First-principles data

tetragonal TaMo2 [P4/mmm] | HISS | calculated band gap 0.00 eV